PbGe2Se2 (P-3m1, #164) by r²SCAN+rVV10 → E_form -0.26 eV atom⁻¹
Al9Rh2Ba (P6/mmm, #191) by DFT (r2SCAN) → E_form -0.61 eV atom⁻¹
OsRuSc2 (Fm-3m, #225) by DFT (r2SCAN) → E_form -0.45 eV atom⁻¹
Sn2Ti2K2O7 (P-3m1, #164) by r²SCAN+rVV10 → E_form -2.50 eV atom⁻¹
InNa2Sb (I4/mmm, #139) by DFT (r2SCAN) → E_form -0.30 eV atom⁻¹
Pb2RaF6 (I4/mmm, #139) by hybrid DFT (HSE06) → E_form -2.89 eV atom⁻¹
ScOCl (Pmmn) by rev-vdW-DF2 → E_form -3.16 eV atom⁻¹; vs lab value: formation enthalpy -957.3 kJ/mol (298 K)
K2Lu3Zn6Ge4 (P-3m1) by DFT (r2SCAN) → E_form -0.43 eV atom⁻¹
Eu2SnCl6 (P-62m) by DFT (r2SCAN) → E_form -2.19 eV atom⁻¹
Pb2TeI2 (R-3m, #166) by HSE06+D3 → E_form -0.57 eV atom⁻¹
ZrCl2 (P63/mmc) by r²SCAN+D4 → E_form -2.02 eV atom⁻¹; vs lab value: ZrCl2 (phase not stated): formation enthalpy -502 kJ/mol, or -1.734 eV/atom (298.15 K)
BiPtCa (Pnma, #62) by r²SCAN+rVV10 → E_form -0.86 eV atom⁻¹